Computed values

According to r2SCAN shifted to the HSE06 gap + SOC, Tl4AtBr3 [Cmmm, no. 65] has a n_∞ of 2.42, an ion-clamped dielectric constant of 5.88, a refractive index n (λ = 589 nm) of 2.78, a long-wavelength Δn of 0.016, a birefringence (λ = 589 nm) of 0.049 and a lowest photon energy with direct absorption coefficient α_dir ≥ 1 μm⁻¹ of 2.01 eV.
According to r2SCAN+rVV10 shifted to the HSE06 gap, C11H16O8 [P21, no. 4] has a n_∞ of 1.61, an ion-clamped dielectric constant of 2.59, a refractive index n (λ = 589 nm) of 1.63, a long-wavelength Δn of 0.139, a birefringence (λ = 589 nm) of 0.153 and an Abbe number V_d of 52.
At the r2SCAN+rVV10 shifted to the HSE06 gap level, K2Hf(OH)6 [R-3] shows a n_∞ of 1.63, an ion-clamped dielectric constant of 2.67, a refractive index n (λ = 589 nm) of 1.65, a long-wavelength Δn of 0.005, a birefringence (λ = 589 nm) of 0.005 and an Abbe number V_d of 60.
According to r2SCAN+rVV10 shifted to the HSE06 gap, HgZr2Br4 [C2/m] has a n_∞ of 2.89, an ion-clamped dielectric constant of 8.34, a refractive index n (λ = 589 nm) of 2.98, a long-wavelength Δn of 1.392, a birefringence (λ = 589 nm) of 1.187 and a lowest photon energy with direct absorption coefficient α_dir ≥ 1 μm⁻¹ of 1.18 eV.
According to r2SCAN shifted to the HSE06 gap, SrS3O9 [P21, no. 4] has a n_∞ of 1.62, an ion-clamped dielectric constant of 2.63, a refractive index n (λ = 589 nm) of 1.64, a long-wavelength Δn of 0.052, a birefringence (λ = 589 nm) of 0.055 and an Abbe number V_d of 46.
At the r2SCAN+rVV10 shifted to the HSE06 gap level, C11H15N3O4S [P-1, no. 2] shows a n_∞ of 1.74, an ion-clamped dielectric constant of 3.02, a refractive index n (λ = 589 nm) of 1.79, a long-wavelength Δn of 0.174, a birefringence (λ = 589 nm) of 0.224 and an Abbe number V_d of 15.
According to r2SCAN+U shifted to the HSE06 gap, RaCe2VO5 [Immm] has a n_∞ of 2.38, an ion-clamped dielectric constant of 5.65, a refractive index n (λ = 589 nm) of 2.54, a long-wavelength Δn of 0.292, a birefringence (λ = 589 nm) of 0.491 and a lowest photon energy with direct absorption coefficient α_dir ≥ 1 μm⁻¹ of 1.29 eV.
At the r2SCAN shifted to the HSE06 gap level, Ac2AsH2Cl [P-3m1, no. 164] shows a n_∞ of 2.61, an ion-clamped dielectric constant of 6.81, a refractive index n (λ = 589 nm) of 2.91, a long-wavelength Δn of 0.078, a birefringence (λ = 589 nm) of 0.105 and a lowest photon energy with direct absorption coefficient α_dir ≥ 1 μm⁻¹ of 2.34 eV.
At the r2SCAN+U shifted to the HSE06 gap level, NaBiMoReO8 [I-4, no. 82] shows a n_∞ of 2.44, an ion-clamped dielectric constant of 5.98, a refractive index n (λ = 589 nm) of 1.91, a long-wavelength Δn of 0.339, a birefringence (λ = 589 nm) of 0.651 and a lowest photon energy with direct absorption coefficient α_dir ≥ 1 μm⁻¹ of 1.72 eV.
According to r2SCAN shifted to the HSE06 gap, Rb2BO3 [P63/mmc, no. 194] has a n_∞ of 1.70, an ion-clamped dielectric constant of 2.89, a refractive index n (λ = 589 nm) of 2.57, a long-wavelength Δn of 0.318, a birefringence (λ = 589 nm) of 1.503 and a lowest photon energy with direct absorption coefficient α_dir ≥ 1 μm⁻¹ of 2.14 eV.
At the r2SCAN+rVV10 shifted to the HSE06 gap level, C16H14N6O [P-1, no. 2] shows a n_∞ of 1.74, an ion-clamped dielectric constant of 3.04, a refractive index n (λ = 589 nm) of 1.78, a long-wavelength Δn of 0.101, a birefringence (λ = 589 nm) of 0.118 and an Abbe number V_d of 28.
At the r2SCAN+U shifted to the HSE06 gap level, BaCaFe4O7 [Cc, no. 9] shows a n_∞ of 2.05, an ion-clamped dielectric constant of 4.20, a refractive index n (λ = 589 nm) of 2.33, a long-wavelength Δn of 0.017, a birefringence (λ = 589 nm) of 0.203 and a lowest photon energy with direct absorption coefficient α_dir ≥ 1 μm⁻¹ of 2.11 eV.
According to r2SCAN shifted to the HSE06 gap, Y5ScN6 [C2/m, no. 12] has a n_∞ of 2.89, an ion-clamped dielectric constant of 8.37, a refractive index n (λ = 589 nm) of 3.12, a long-wavelength Δn of 0.008, a birefringence (λ = 589 nm) of 0.064 and a lowest photon energy with direct absorption coefficient α_dir ≥ 1 μm⁻¹ of 1.58 eV.
According to r2SCAN+rVV10 shifted to the HSE06 gap, ordered MgTe0.75S0.25 [Pmn21, no. 31] has a n_∞ of 2.23, an ion-clamped dielectric constant of 4.98, a refractive index n (λ = 589 nm) of 2.35, a long-wavelength Δn of 0.025, a birefringence (λ = 589 nm) of 0.034 and an Abbe number V_d of 14.
According to r2SCAN shifted to the HSE06 gap, KReF5 [C2/c, no. 15] has a n_∞ of 1.47, an ion-clamped dielectric constant of 2.15, a refractive index n (λ = 589 nm) of 1.48, a long-wavelength Δn of 0.018, a birefringence (λ = 589 nm) of 0.036 and an Abbe number V_d of 34.
According to r2SCAN+rVV10 shifted to the HSE06 gap, K2S [P63/mmc, no. 194] has a n_∞ of 1.88, an ion-clamped dielectric constant of 3.53, a refractive index n (λ = 589 nm) of 1.95, a long-wavelength Δn of 0.030, a birefringence (λ = 589 nm) of 0.032 and an Abbe number V_d of 17.
According to r2SCAN+rVV10 shifted to the HSE06 gap, KNa2NbBr8 [P-1, no. 2] has a n_∞ of 2.24, an ion-clamped dielectric constant of 5.00, a refractive index n (λ = 589 nm) of 2.64, a long-wavelength Δn of 0.098, a birefringence (λ = 589 nm) of 0.915 and a lowest photon energy with direct absorption coefficient α_dir ≥ 1 μm⁻¹ of 1.69 eV.
According to r2SCAN shifted to the HSE06 gap, Na3Ca2OsO6 [C2/m, no. 12] has a n_∞ of 1.93, an ion-clamped dielectric constant of 3.72, a refractive index n (λ = 589 nm) of 1.99, a long-wavelength Δn of 0.050, a birefringence (λ = 589 nm) of 0.050 and an Abbe number V_d of 16.
At the r2SCAN+rVV10 shifted to the HSE06 gap level, Na2Bi2US6 [C2/m, no. 12] shows a n_∞ of 2.48, an ion-clamped dielectric constant of 6.17, a refractive index n (λ = 589 nm) of 2.62, a long-wavelength Δn of 0.283, a birefringence (λ = 589 nm) of 0.344 and a lowest photon energy with direct absorption coefficient α_dir ≥ 1 μm⁻¹ of 2.66 eV.
At the r2SCAN+U shifted to the HSE06 gap level, BiCr2TaO8 [Cmmm, no. 65] shows a n_∞ of 2.45, an ion-clamped dielectric constant of 6.00, a refractive index n (λ = 589 nm) of 2.73, a long-wavelength Δn of 0.239, a birefringence (λ = 589 nm) of 0.608 and a lowest photon energy with direct absorption coefficient α_dir ≥ 1 μm⁻¹ of 1.63 eV.
At the r2SCAN+U shifted to the HSE06 gap level, SrNi2Sn2O7 [I4/mmm, no. 139] shows a n_∞ of 1.97, an ion-clamped dielectric constant of 3.89, a refractive index n (λ = 589 nm) of 2.02, a long-wavelength Δn of 0.001, a birefringence (λ = 589 nm) of 0.004 and an Abbe number V_d of 31.
According to r2SCAN+rVV10 shifted to the HSE06 gap, TlCaSBr [R3m] has a n_∞ of 2.22, an ion-clamped dielectric constant of 4.94, a refractive index n (λ = 589 nm) of 2.34, a long-wavelength Δn of 0.031, a birefringence (λ = 589 nm) of 0.029 and an Abbe number V_d of 14.
At the r2SCAN shifted to the HSE06 gap level, Ag2SiS3 [C2/c] shows a n_∞ of 2.50, an ion-clamped dielectric constant of 6.23, a refractive index n (λ = 589 nm) of 2.71, a long-wavelength Δn of 0.269, a birefringence (λ = 589 nm) of 0.417 and a lowest photon energy with direct absorption coefficient α_dir ≥ 1 μm⁻¹ of 2.21 eV.
According to r2SCAN+rVV10 shifted to the HSE06 gap, RbNa2AsS4 [I-42m, no. 121] has a n_∞ of 1.96, an ion-clamped dielectric constant of 3.85, a refractive index n (λ = 589 nm) of 2.03, a long-wavelength Δn of 0.028, a birefringence (λ = 589 nm) of 0.031 and an Abbe number V_d of 20.
According to r2SCAN shifted to the HSE06 gap, Tm(SeO3)Cl [Pnma] has a n_∞ of 1.79, an ion-clamped dielectric constant of 3.22, a refractive index n (λ = 589 nm) of 1.82, a long-wavelength Δn of 0.092, a birefringence (λ = 589 nm) of 0.100 and an Abbe number V_d of 42.
According to r2SCAN+U shifted to the HSE06 gap, Ba2FeWO6 [Immm, no. 71] has a n_∞ of 2.24, an ion-clamped dielectric constant of 5.00, a refractive index n (λ = 589 nm) of 2.40, a lowest photon energy with direct absorption coefficient α_dir ≥ 1 μm⁻¹ of 2.40 eV, a calculated absorption onset relative to the band gap of 0.46 eV and a lowest photon energy with direct absorption coefficient α_dir ≥ 10 μm⁻¹ of 2.83 eV.
According to r2SCAN+rVV10 shifted to the HSE06 gap, C10H9ClN4OS [P-1, no. 2] has a n_∞ of 1.87, an ion-clamped dielectric constant of 3.50, a refractive index n (λ = 589 nm) of 1.94, a long-wavelength Δn of 0.315, a birefringence (λ = 589 nm) of 0.373 and an Abbe number V_d of 17.
At the r2SCAN+rVV10 shifted to the HSE06 gap level, Rb2ZnSbH [P21/m, no. 11] shows a n_∞ of 2.40, an ion-clamped dielectric constant of 5.74, a refractive index n (λ = 589 nm) of 2.96, a long-wavelength Δn of 0.567, a birefringence (λ = 589 nm) of 1.138 and a lowest photon energy with direct absorption coefficient α_dir ≥ 1 μm⁻¹ of 2.32 eV.
According to r2SCAN shifted to the HSE06 gap, CsK2CoH6 [R-3, no. 148] has a n_∞ of 1.76, an ion-clamped dielectric constant of 3.09, a refractive index n (λ = 589 nm) of 1.79, a long-wavelength Δn of 0.008, a birefringence (λ = 589 nm) of 0.010 and an Abbe number V_d of 29.
At the r2SCAN shifted to the HSE06 gap level, Ag9GaSe6 [P213, no. 198] shows a n_∞ of 3.16, an ion-clamped dielectric constant of 10.0, a refractive index n (λ = 589 nm) of 3.29, a lowest photon energy with direct absorption coefficient α_dir ≥ 1 μm⁻¹ of 0.70 eV, a calculated absorption onset relative to the band gap of 0.04 eV and a lowest photon energy with direct absorption coefficient α_dir ≥ 10 μm⁻¹ of 2.22 eV.
According to r2SCAN shifted to the HSE06 gap, ZnZrO3 [R-3c] has a n_∞ of 2.04, an ion-clamped dielectric constant of 4.15, a refractive index n (λ = 589 nm) of 2.08, a long-wavelength Δn of 0.035, a birefringence (λ = 589 nm) of 0.037 and an Abbe number V_d of 36.
At the r2SCAN+rVV10 shifted to the HSE06 gap level, C14H8Cl2 [P-1, no. 2] shows a n_∞ of 2.06, an ion-clamped dielectric constant of 4.24, a refractive index n (λ = 589 nm) of 2.30, a long-wavelength Δn of 0.712, a birefringence (λ = 589 nm) of 0.860 and a lowest photon energy with direct absorption coefficient α_dir ≥ 1 μm⁻¹ of 2.35 eV.